First-principles data

compound & space group & system & theory & remark & result \\
\hline
WMoS4 & R3m & +3% uniaxial strain along [1-100] & MACE-MPA-0+D3(BJ) (machine-learned potential) & - & strain energy 12.62 meV per atom; axial stress under uniaxial loading (tensile positive) 7.507 GPa \\
orthorhombic VNbO4 & Pmmm, #47 & (001) plane strained biaxially by +1% & SevenNet-l3i5 (machine-learned potential) & - & strain energy 2.899 meV per atom; mean biaxial stress (tension positive) 3.929 GPa \\
rhombohedral Sc3BiO6 & R3, #146 & uniaxially strained by +1.5% along [0001], zero transverse strain & GGA-PBEsol & - & strain energy 1.439 meV per atom; axial stress under uniaxial loading (tensile positive) 2.924 GPa \\
rhombohedral HgZnSSe & R3m, #160 & (0001) plane strained biaxially by -1% & Stillinger-Weber (force field) & - & strain energy 1.784 meV per atom; mean biaxial stress (tension positive) -1.168 GPa \\
tetragonal GaAl6Sb7 & I-4m2, #119 & (001) plane strained biaxially by -0.5% & PET-OMat-S (machine-learned potential) & - & strain energy 0.363 meV per atom; mean biaxial stress (tension positive) -0.388 GPa \\
NbSeI2 & - & sheet, +2.4% biaxial strain in its plane & GGA-PBEsol & - & strain energy 8.143 meV per atom; mean normal membrane stress (tension positive) 1.145 N/m \\
orthorhombic Cd3PSb & Pmm2, #25 & (001) plane strained biaxially by +1% & PET-OMat-S (machine-learned potential) & - & strain energy 0.999 meV per atom; mean biaxial stress (tension positive) 0.557 GPa \\
monoclinic ScInAl2N4 & P2/m, #10 & +2% (001) biaxial strain, out-of-plane dimension fixed & PET-OMat-S (machine-learned potential) & - & strain energy 12.60 meV per atom; mean biaxial stress (tension positive) 9.345 GPa \\
CaPbZrTiO6 & Pm & +1% biaxial strain in the (010) plane & GGA-PBEsol & - & strain energy 1.266 meV per atom; mean biaxial stress (tension positive) 1.563 GPa \\
triclinic CdSnSiGeO7 & P1, #1 & under uniaxial strain of +1.2% in the [010] direction & PET-OMAD-S (machine-learned potential) & - & strain energy 0.700 meV per atom; axial stress under uniaxial loading (tensile positive) 1.501 GPa \\
wurtzite BP & - & (0001) plane strained biaxially by -1% & GFN1-xTB (tight binding) & - & strain energy 3.284 meV per atom; mean biaxial stress (tension positive) -4.478 GPa \\
TlInS2-II & R-3m & +4.5% shear strain between [0001] and [11-20] & GGA-PBEsol & - & strain energy 3.983 meV per atom; τ_shear 1.229 GPa \\
tetragonal EuBi3 & P4/mmm, #123 & (001) plane strained biaxially by +0.75% & PET-OMat-S (machine-learned potential) & - & strain energy 0.397 meV per atom; mean biaxial stress (tension positive) 0.196 GPa \\
W2S3Se & - & sheet, +3% uniaxial strain along a shortest lattice vector & LDA & - & strain energy 10.54 meV per atom; in-plane uniaxial stress (+ tensile, − compressive) 3.902 N/m \\
tetragonal LiBeAs & P4/nmm, #129 & under uniaxial strain of -1% in the [100] direction & PET-OMat-S (machine-learned potential) & - & strain energy 0.716 meV per atom; axial stress under uniaxial loading (tensile positive) -1.569 GPa \\
monoclinic BiSbSe2Te & C2/m, #12 & under uniaxial strain of -3% in the [001] direction & PET-OMAD-S+D3(BJ) (machine-learned potential) & - & strain energy 3.161 meV per atom; axial stress under uniaxial loading (tensile positive) -1.179 GPa \\
tetragonal PbSnSeTe & P4/mmm, #123 & uniaxially strained by +3% along [100], zero transverse strain & PET-MAD-S 1.6 (machine-learned potential) & - & strain energy 5.802 meV per atom; axial stress under uniaxial loading (tensile positive) 1.952 GPa \\
HfTiI8 & P2 & +1% uniaxial strain along [010] & PBE+D3(BJ) & - & strain energy 0.153 meV per atom; axial stress under uniaxial loading (tensile positive) 0.166 GPa \\
rhombohedral ScGaN2 & R-3m, #166 & uniaxially strained by +3% along [11-20], zero transverse strain & SevenNet-l3i5 (machine-learned potential) & - & strain energy 9.671 meV per atom; axial stress under uniaxial loading (tensile positive) 9.262 GPa \\
Cu2NiSn & Pmmn & +4.5% biaxial strain in the (001) plane & PET-MAD-S 1.6 (machine-learned potential) & - & strain energy 28.55 meV per atom; mean biaxial stress (tension positive) 6.944 GPa \\
ZrO2 & P42/nmc & -4.5% biaxial strain in the (100) plane & rigid-ion Morse (force field) & doubtful & strain energy 89.98 meV per atom; mean biaxial stress (tension positive) -31.89 GPa \\
antiperovskite Fe3NiN & - & under uniaxial strain of +0.75% in the [110] direction & BLYP & doubtful: it includes the strain energy of another functional's geometry & strain energy -2.396 meV per atom \\
HfCl4 & P2/c & -2% uniaxial strain along [001] & PET-MAD-S 1.6+D3(BJ) (machine-learned potential) & - & strain energy 1.339 meV per atom; axial stress under uniaxial loading (tensile positive) -0.770 GPa \\
tetragonal B2NAs & P-4m2, #115 & (110) plane strained biaxially by +1% & rSCAN & - & strain energy 2.700 meV per atom; mean biaxial stress (tension positive) 4.697 GPa \\
cubic LiPb2O6I & Fm-3m, #225 & +3% (111) biaxial strain, out-of-plane dimension fixed & PET-MAD-S 1.6 (machine-learned potential) & - & strain energy 13.50 meV per atom; mean biaxial stress (tension positive) 4.701 GPa \\
trigonal Cd2HgS2Se & P3m1, #156 & (0001) plane strained biaxially by +1.6% & Stillinger-Weber (force field) & - & strain energy 4.998 meV per atom; mean biaxial stress (tension positive) 1.880 GPa \\
Cd3Hg2S2Te3 & Cm & -3% biaxial strain in the (001) plane & PBE+D3(BJ) & - & strain energy 7.308 meV per atom; mean biaxial stress (tension positive) -1.331 GPa \\
hexagonal Ni6GaSn & P-6m2, #187 & +3.6% (0001) biaxial strain, out-of-plane dimension fixed & GGA-PBE & - & strain energy 33.45 meV per atom; mean biaxial stress (tension positive) 11.44 GPa \\
rhombohedral MgZnO2 & R3m, #160 & (0001) plane strained biaxially by +1.6% & GGA-PBEsol & - & strain energy 4.485 meV per atom; mean biaxial stress (tension positive) 3.920 GPa \\
monoclinic Sn3Ge2SiN8 & Pm, #6 & (001) plane strained biaxially by -1% & GGA-PBEsol & - & strain energy 2.140 meV per atom; mean biaxial stress (tension positive) -2.262 GPa \\
body-centered tetragonal Sn & I4/mmm, #139 & under uniaxial strain of -3.6% in the [100] direction & GFN1-xTB (tight binding) & - & strain energy -15.01 meV per atom; axial stress under uniaxial loading (tensile positive) 7.263 GPa \\
monoclinic SnGe2Se3 & Cm, #8 & (001) plane strained biaxially by -1.6% & SevenNet-0 (machine-learned potential) & - & strain energy 1.555 meV per atom; mean biaxial stress (tension positive) -0.595 GPa \\